Computed values

According to HSE06 on r²SCAN geometries, a Zn atom (bonded to 4 O; to 5 O without the defect; 2.28 Å from the defect) at interstitial H (charge +1; as a hydroxyl; nearest metals Zn at 2.3 Å, Zn at 2.4 Å, Zn at 2.8 Å, Zn at 2.8 Å and Zn at 2.8 Å) in amorphous indium zinc oxide with an atomic In:Zn ratio of 1:5 (remark: such values missed their lab check; a learned potential made the glass) has a C_Q (e²qQ/h) of ⁶⁷Zn of 27.2 MHz. At the LAK on r²SCAN geometries level, an H atom (of a hydroxyl; nearest O at 1.003 and 1.59 Å; its O has Ga at 1.85 Å (which has 4 O), In at 2.20 Å (6 O)) at interstitial H (charge +1; as a hydroxyl; nearest metals Ga at 2.4 Å, Ga at 2.5 Å, In at 2.6 Å, Ga at 2.9 Å and In at 3.3 Å) in amorphous indium gallium oxide with an atomic In:Ga ratio of 1:2 (remark: such values missed their lab check, which had only other elements; a learned potential made the glass; includes a lasting rearrangement of the glass) shows a ²H QCC (C_Q) of 0.182 MHz and a quadrupolar asymmetry of 0.11. At the RPBE-D3//r²SCAN+rVV10 level, O3 on the bare GaSb(110) surface (coverage 0.63 per nm², reacted: split into 3 × O (on Ga and Sb), 2 O-O bonds opened) (remark: the same calculation in r2SCAN+rVV10 missed its lab check; other products may be lower) shows a reactive adsorption energy E_ads vs. gas-phase adsorbate (more negative = stronger binding) of -6.61 eV. According to r²SCAN, chlorine in an interstitial position in hexagonal niobium diboride (P6/mmm, no. 191) (lowest-energy site, Cl coordinated by 1 B) (remark: the real crystal is probably full of vacancies, unlike this ideal one) has a QTAIM atomic charge q(Cl) of -1.00 e and a Cl Bader volume of 12.2 Å³. At the LAK ΔSCF on r²SCAN geometries level, an O atom (neighbours Zn at 1.87 Å (which has 4 O), Zn at 2.06 Å (4 O), In at 2.17 Å (6 O), Zn at 2.18 Å (4 O); 2.55 Å from the defect) at interstitial H (charge -1; as H on metal; nearest metals Zn at 1.6 Å, Zn at 1.7 Å, In at 2.8 Å, Zn at 2.8 Å and Zn at 3.3 Å) in amorphous indium zinc oxide with an atomic In:Zn ratio of 1:2 (remark: not checked against measurements; a learned potential made the glass; usually not the lowest form at this charge; without the cell's charged background, about 0.2 eV higher per unit of positive charge) shows a XPS chemical shift ΔE_b of the O 1s level relative to its mean in the defect-free film of -0.31 eV. According to r²SCAN-D4/SMD//B3LYP-D4, Si–O bond rupture in the Si(NH2)2(OH)-OSiH3 cluster model of silicon oxynitride on reaction with H2O in aqueous medium (3 further explicit waters, in pure water, a second alternative to the lowest path found, associative path) (remark: this method missed its lab check) has an overall free-energy barrier ΔG‡ (25 °C, largest climb from the reactants or any earlier minimum) of 64.6 kJ mol⁻¹. According to r²SCAN, cubic CuBe (Pm-3m, no. 221) (tensile axis ∥ [111], all other σ_ij = 0) (remark: past the first instability in r2SCAN) has a minimum phonon frequency over q-points commensurate with a small supercell at a tensile strain of 12.5% (excluding acoustic modes at Γ, imaginary given as negative) of -1.60 THz and a minimum phonon frequency over q-points commensurate with a small supercell at a tensile strain of 20% (excluding acoustic modes at Γ, imaginary given as negative) of -4.71 THz. At the CCSD(T)//ωB97X-D3(BJ) level, the gas-phase dissociative ionization e⁻ + AsPhCl2 → AsCl2 + Ph⁺ + 2 e⁻ (remark: not checked against measurements) shows a thermochemical threshold at 0 K of 11.39 eV. At the r²SCAN+rVV10 level, a shorted capacitor of tetragonal (P4mm) PbZr0.5Ti0.5O3 (001) between Au(001) electrodes (16 cation planes thick, ending in (Zr,Ti)O2 below and PbO above, ordered alloy, fcc Au strained to fit the film, abrupt single-domain model, polarized away from the top interface, planes counted from the interface that the polarization points away from) (remark: not checked against measurements) shows a cation–anion polar displacement along the film normal in cation plane 13 of 0.37 Å, a cation–anion polar displacement along the film normal in cation plane 14 of 0.30 Å, a cation–anion polar displacement along the film normal in cation plane 15 of 0.32 Å and a cation–anion polar displacement along the film normal in cation plane 16 of 0.37 Å. At the LAK on r²SCAN geometries level, a Ga atom (bonded to 4 O; 2.95 Å from the defect) at an O vacancy (charge +2; the missing O was bonded to 2 In and 2 Ga; nearest metals Ga at 2.2 Å, In at 2.4 Å, In at 2.5 Å, Ga at 3.0 Å and Ga at 3.3 Å) in amorphous indium gallium zinc oxide with an atomic ratio of In:Ga:Zn = 2:3:1 (remark: such values missed their lab check; a learned potential made the glass) shows a nuclear quadrupole coupling constant C_Q of ⁷¹Ga of 21.8 MHz. According to r²SCAN, silicon at the aluminum position paired with an aluminum monovacancy in wurtzite aluminum nitride (P63mc, no. 186) (charge state 0, C1 symmetry) has a shortest Si–N bond length at the defect of 1.687 Å and a net spin magnetic moment of 2 μB. According to PBEsol on HSE06 geometries, an N dangling bond (backed by three Ga) (charge -1; 0.8 Å into the GaN from the interface at the N face (000-1) of GaN; nearest its centre are N at 0.0 Å, Ga at 1.8 Å and Ga at 1.9 Å) in a stack of Si3N4/GaN stack with interfaces on the polar GaN faces (remark: atoms' shifts narrowly missed their lab check; one small model of the interface) has a change in initial-state N 1s binding energy caused by the defect at one atom 0.0 Å from its centre of -1.97 eV, a change in initial-state Ga 2p binding energy caused by the defect at one atom 1.8 Å from its centre of -0.90 eV, a defect-induced Ga 2p BE shift without final-state effects (mean of 2 atoms 1.9 Å from the defect center) of -0.88 eV, a change in initial-state Ga 2p binding energy caused by the defect at one atom 3.1 Å from its centre of -0.49 eV, a change in N 1s binding energy on introducing the defect (initial-state model, 2-atom average for the lower-valued of 2 kinds of site 3.1 Å from the defect centre) of -0.56 eV and an initial-state N 1s core-electron binding energy shift (ΔCEBE) induced by the defect on one atom lying 3.1 Å from its centre, the higher in value of 2 classes at that radius of -0.47 eV. According to HSE06 on r²SCAN geometries, an H atom (neighbours Zn at 1.72 Å (which has 3 O), In at 1.84 Å (4 O); nearest O at 2.89 and 2.90 Å) at an O vacancy holding two H (charge 0; as two H on metals; the missing O was bonded to 1 In, 1 Ga and 1 Zn; nearest metals Ga at 1.7 Å, Zn at 2.0 Å, In at 2.6 Å, Zn at 3.0 Å and In at 3.6 Å) in low-density non-crystalline InGaZnO4 (mass density 5.24 g/cm³) (remark: such values missed their lab check, which had only other elements; a learned potential made the glass; includes a lasting rearrangement of the glass) has a ²H QCC (C_Q) of 0.066 MHz and a quadrupolar asymmetry of 0.30. At the ωB97M-V/C-PCM//B3LYP-D4 level, the aqueous oxidation of the Si-H bond of SiH(CH3)2-H (a cluster model of hydrogen-rich SiC or SiCO) by HO2⁻ (3 additional explicit water molecules, 1 M etchant, single-step oxidation) (remark: this method missed its lab check) shows an overall free-energy barrier ΔG‡ (25 °C, largest climb from the reactants or any earlier minimum) of 84.0 kJ mol⁻¹ and a log10 of the per-bond transition state theory rate in s⁻¹ at 25 °C in 1 M etchant of -1.9. At the rev-vdW-DF2//r²SCAN+rVV10 level, the reaction Ba* + CO(g) → Ba(CO)* at a top Ba atom (originally bonded to 7 F) on BaF2 (111) surface (1.48 nm² supercell) (remark: not checked against measurements) shows an energy of reaction for ligand uptake of -0.16 eV. According to HSE, an added Si atom (bonded to 2 O at 1.60 to 1.77 Å and 2 C at 1.71 to 1.89 Å; 0.3 Å into the 4H-SiC from the interface) at Si on C's site (charge +2; 0.3 Å into the 4H-SiC from the interface) in a stack of 4H-SiC(11-20) with an overlayer of SiO2 (remark: one small model of the interface; includes a wider rearrangement of the stack; atoms move off their sites) has an IAO-derived net atomic charge q(Si) in the ground state of 1.37 e. At the r²SCAN on HSE06 geometries level, aluminum at the gallium position paired with fluorine in an interstitial position in wurtzite gallium nitride (charge 0, spin 1/2, about Cs symmetry, nucleus: Ga with 4 N at 1.96 to 1.97 Å, 2.56 Å from the atom with the most spin) (remark: this charge is never the stable one) shows a ⁶⁹Ga nuclear quadrupole coupling eQV_zz/h of 4.15 MHz and a N↑ − N↓ in the atom's Voronoi cell of -0.001 electrons. At the r²SCAN + T-matrix and Boltzmann transport level, chromium at the aluminum position in B3 aluminum phosphide (q = +1, S = 2/2, without phonon–carrier scattering, n_def = 1×10²⁰ cm⁻³) (remark: this method missed its lab check on dopants that give free carriers; leaves out scattering by the defect's spin or reorientation) shows a phonon thermal conductivity at room temperature with the defect's mass mismatch but unchanged force constants of 79.5 W/(m·K). At the ωB97M-V/C-PCM//B3LYP-D4 level, aqueous Si-C bond cleavage of SiF3-CH=CH2 by HF2⁻ (cluster model of an as-deposited or plasma-treated low-k film) (with 3 extra explicit water molecules and 1 M etchant, via an associative route) (remark: this method missed its lab check) shows a Gibbs free energy of association of the separated reactants into the reactant complex at 25 °C of 34.1 kJ mol⁻¹, a Gibbs free energy at 25 °C of adduct intermediate Int1 referenced to the infinitely separated reactants of -2.7 kJ mol⁻¹, a G(TS2) − G(separated reactants) for the Si–F bond-forming and H-transfer step at 25 °C of 24.6 kJ mol⁻¹, a free energy of intermediate 2 (an adduct) with respect to the isolated reactants at 25 °C of 22.5 kJ mol⁻¹, a TS3 ΔG relative to infinitely separated reactants, Si-C cleavage and H transfer, 25 °C of 83.0 kJ mol⁻¹ and a relative free energy of the product complex (PC) at 25 °C, with the sum of the isolated reactants set to zero of -129.2 kJ mol⁻¹. At the r²SCAN+rVV10 level, a ferroelectric Pca2_1 Hf0.5Zr0.5O2(001) film sandwiched between O-terminated IrO2(100) electrodes under short-circuit conditions (8 cation planes thick, ordered alloy, rutile IrO2 strained to fit the film, abrupt single-domain model, polarization counted from cubic fluorite, with 1/2 N added for each outermost cation at its top interface, polarized away from the top interface, at the interface that the polarization points away from) (remark: not checked against measurements; an electrode reconstructed; the film reconstructed here) shows a Hf(film)–O(electrode) contacts per unit interface area of 1.3 per nm², a d_min(Hf_film–O_electrode) of 2.12 Å, an average Hf(film)–O(electrode) contact distance of 2.12 Å, a Zr(film)–Ir(electrode) contacts per unit interface area of 5.0 per nm², a d_min(Zr_film–Ir_electrode) of 3.01 Å and an average Zr(film)–Ir(electrode) contact distance of 3.39 Å. At the HSE level, magnesium at the hafnium position paired with tungsten at the hafnium position in HZO (Pc, no. 7) (polar orthorhombic phase, Hf and Zr in alternate (001) planes, charge +1, spin 1/2, about C1 symmetry, nucleus: O with 2 Zr at 2.06 to 2.18 Å, 1 Hf at 2.07 Å and 1 Mg at 2.38 Å, 2.81 Å from the atom with the most spin) shows an isotropic hyperfine parameter a for ¹⁷O of -5.80 MHz, an electron–nuclear dipolar coupling constant T for ¹⁷O (A∥ = A_iso + 2T) of -4.09 MHz, a quadrupolar coupling constant χ of oxygen-17 of -1.21 MHz, a η_EFG of 0.55, a N↑ − N↓ in the atom's Voronoi cell of 0.021 electrons and a PAW-sphere s spin population of the atom of 0.001 electrons. According to ωB97X-D3(BJ), the transition state of the gas-phase ligand exchange Sb(N(CH3)2)3 + AlH3 → SbH(N(CH3)2)2 + AlH2(N(CH3)2) (singlet path) has a length of the developing aluminum–nitrogen bond of 1.89 Å and a Mayer bond order of the forming Al-N bond of 0.73. According to r²SCAN on HSE06 geometries, boron at the silicon position paired with a nitrogen-on-oxygen antisite defect in sinoite (disilicon dinitride oxide) (charge -1, spin 1/2, about C1 symmetry, nucleus: Si with 1 O at 1.63 Å and 3 N at 1.70 to 1.75 Å, 3.93 Å from the atom with the most spin) (remark: the isotropic part lacks core polarization) has a ²⁹Si isotropic hyperfine coupling constant of -7.72 MHz and a b(²⁹Si) (A∥ = a + 2b) of -0.97 MHz. At the HSE level, carbon at the boron position paired with a boron monovacancy in h-boron nitride (at the measured lattice, charge -1, spin 1/2, about Cs symmetry, nucleus: B with 3 N at 1.39 to 1.47 Å, 1.39 Å from the atom with the most spin) shows a nuclear quadrupole coupling constant of ¹¹B of 3.63 MHz, a η_EFG of 0.37, a N↑ − N↓ in the atom's Voronoi cell of -0.004 electrons, a PAW-sphere s spin population of the atom of -0.002 electrons and a p-orbital spin population in the atom's PAW sphere of -0.008 electrons.